Computed values

Formula & Symmetry & Functional & Shear modulus (Hill average) [GPa] & Young's modulus (Hill average) [GPa] & Highest zone-centre vibration of the computed cell [cm⁻¹] & Energy of mixing from Tl2ZnI4 and Tl2ZnCl4 in the P21 structure [meV/atom] & Poisson's ratio (Hill average) & Longitudinal speed of sound in a polycrystal [km/s] \\
\hline
Cl2I2Tl2Zn & P2_1, no. 4 & PET-OMAD-S (machine-learned potential) & 4.53 & 12.13 & 291.5 & 3.009 & 0.339 & 1.798 \\